First-principles data

When Al diffusion along the coincidence interface of Cu(111) with Al-terminated wurtzite AlN(0001) (matched at 13:9 surface cells, rotated by 13.9°, AlN strained by -2.2% and -2.2%) is calculated with r2SCAN (remark: this method missed its lab check; an idealized interface), the E$_m$ of the substitutional Al–Cu vacancy pair along [-101] is 0.77 eV and the E$_m$ of the substitutional Al–Cu vacancy pair along [1-21] is 0.77 eV.